Simulation summary

rev-vdW-DF2 gives a 2D form of GeSb₂Se₂Te₂ (space group R3m, No. 160) (1-layer) (remark: doubtful) an electron affinity of 4.93 eV.
optB88-vdW gives a (101̄0)-oriented film of ZnO (≈11 Å thick, Zn → Mg substitution at the outermost Zn sites) a calculated band gap of 1.38 eV.